Computed values

Calculations on layered hexagonal (held flat) AlN with Mg on 16.7% of the cation sites and Hf on 16.7% of the cation sites (clamped to the wurtzite phase's (0001) plane at -1% biaxial strain, one quasi-random Al32Mg8Hf8N48 cell) with DFT-LDA (remark: not checked against measurements) yield a lattice constant a of 3.186 Å and a lattice constant c of 4.498 Å. Calculations on rock salt GaN with As on 2.08% of the anion sites (stress-free, Ga48N47As cell) with DFT-LDA (remark: not checked against measurements) yield a lattice constant a of 4.212 Å. With hybrid DFT (HSE06), we obtain for polar orthorhombic (Pca21) ZrO2 with Ce on 12.5% of the cation sites, with the dopants filling adjacent cation planes in turn, normal to the polar phase's a axis (stress-free, Zr28Ce4O64 cell) (remark: not checked against measurements) a lattice constant a of 5.308 Å, a lattice constant b of 5.107 Å and a lattice constant c of 5.130 Å. Calculations on cubic zinc-blende Zn0.67Mg0.33O with La substituted on 8.33% of the cation sites and 4.17% of the cation sites left vacant for charge compensation (stress-free, one quasi-random Zn26Mg16La4O48 cell) with DFT (r2SCAN) (remark: not checked against measurements) yield a lattice constant a of 4.617 Å. Calculations on zinc-blende-type ZnS alloyed with Cd at a cation fraction of 25% (stress-free, one quasi-random Zn36Cd12S48 cell) with DFT (PBEsol) (remark: not checked against measurements) yield a lattice constant a of 5.470 Å. Calculations on wurtzite GaN with Ca on 16.7% of the cation sites and Si on 16.7% of the cation sites ((0001) film at 0% biaxial strain, one quasi-random Ga32Ca8Si8N48 cell) with DFT-LDA (remark: not checked against measurements) yield a lattice constant a of 3.207 Å and a lattice constant c of 5.162 Å. Calculations on ZnO with 12.5% cation-site Ga doping compensated by 6.25% cation-site vacancies in the layered-hexagonal (h-BN-type) phase, layers held planar (stress-free, one quasi-random Zn39Ga6O48 cell) with r²SCAN+rVV10 yield a lattice constant a of 3.396 Å and a lattice constant c of 4.432 Å. With r²SCAN+rVV10, we obtain for rutile TiO2 with 2 Sc for Ti and 1 W for Ti in 16 formula units (lowest arrangement found, stress-free, space group Cm, the ideal rutile cell's axes a ≤ b) (remark: not checked against measurements; the rutile cell can't hold a distortion that may lower it) a lattice constant a of 4.617 Å, a lattice constant b of 4.617 Å, a lattice constant c of 2.983 Å, a volume per formula unit of 31.80 Å³ and a largest deviation of a cell angle from 90° of 0.3 degrees. With DFT-LDA, we obtain for Na/Sc co-substituted ZnO in the layered hexagonal phase, kept flat, with cation-site fractions of 8.33% and 8.33%, respectively (stress-free, one quasi-random Zn40Na4Sc4O48 cell) (remark: not checked against measurements) a lattice constant a of 3.420 Å and a lattice constant c of 4.406 Å. Calculations on rock salt Al0.75Sc0.25N with Ca on 4.17% of the cation sites and Si on 4.17% of the cation sites (stress-free, one quasi-random Al32Sc12Si2Ca2N48 cell) with DFT (r2SCAN) (remark: not checked against measurements) yield a lattice constant a of 4.206 Å. With r²SCAN+rVV10, we obtain for the 8-formula-unit BaTiO3 perovskite supercell with 1 Bi substituted for Ba and 1 Sc for Ti (one quasi-random cell, stress-free, space group R3m, pseudocubic axes a ≤ b ≤ c) (remark: not checked against measurements) a lattice constant a of 4.020 Å, a lattice constant b of 4.020 Å, a lattice constant c of 4.020 Å, a volume per formula unit of 64.96 Å³, a mean bond angle at the anions that join octahedra of 171.0 degrees and a largest deviation of a cell angle from 90° of 0.3 degrees. Calculations on rutile TiO2 with 2 Al for Ti and 1 Mo for Ti in 16 formula units (lowest arrangement found, stress-free, space group Fmm2, the ideal rutile cell's axes a ≤ b) with DFT-LDA (remark: not checked against measurements) yield a lattice constant a of 4.541 Å, a lattice constant b of 4.541 Å, a lattice constant c of 2.906 Å, a volume per formula unit of 29.96 Å³ and a largest deviation of a cell angle from 90° of 0.4 degrees. With DFT-LDA, we obtain for perovskite SrZrO3 with 2 Y for Zr and 1 O vacancy in 8 formula units (lowest arrangement found, stress-free, space group Pm, pseudocubic axes a ≤ b ≤ c) (remark: not checked against measurements) a lattice constant a of 4.063 Å, a lattice constant b of 4.093 Å, a lattice constant c of 4.102 Å, a volume per formula unit of 68.22 Å³, a mean bond angle at the anions that join octahedra of 152.4 degrees and a largest deviation of a cell angle from 90° of 0.8 degrees. Calculations on Ca/Ti co-substituted Al0.75Sc0.25N in the layered hexagonal phase, kept flat, with cation-site fractions of 8.33% and 8.33%, respectively (stress-free, one quasi-random Al28Sc12Ti4Ca4N48 cell) with DFT (r2SCAN) (remark: not checked against measurements) yield a lattice constant a of 3.470 Å and a lattice constant c of 4.336 Å. Calculations on hexagonal GaN (layered, basal planes fixed flat) with 18.8% Mg cation-site occupancy and a compensating N-site vacancy fraction of 6.25% (stress-free, one quasi-random Ga39Mg9N45 cell) with DFT (r2SCAN) (remark: not checked against measurements) yield a lattice constant a of 3.381 Å and a lattice constant c of 4.572 Å. With r²SCAN+rVV10, we obtain for wurtzite ZnO:Ce with 2.08% cation-site substitution and 2.08% of cation sites vacant for charge compensation (stress-free, one quasi-random Zn46CeO48 cell) (remark: not checked against measurements) a lattice constant a of 3.219 Å and a lattice constant c of 5.220 Å. Calculations on In-doped rutile TiO2 with 1 In replacing Ti and 1 interstitial Li per 16 formula units (lowest arrangement found, stress-free, space group P1, the ideal rutile cell's axes a ≤ b) with DFT (PBEsol) (remark: not checked against measurements; the rutile cell can't hold a distortion that may lower it) yield a lattice constant a of 4.613 Å, a lattice constant b of 4.677 Å, a lattice constant c of 2.955 Å, a volume per formula unit of 31.88 Å³ and a largest deviation of a cell angle from 90° of 0.1 degrees. With DFT (r2SCAN), we obtain for Zn0.67Mg0.33O, layered hexagonal, buckling suppressed by constraint, Ca dopant on 4.17% of cation sites (stress-free, one quasi-random Zn30Mg16Ca2O48 cell) (remark: not checked against measurements) a lattice constant a of 3.469 Å and a lattice constant c of 4.367 Å.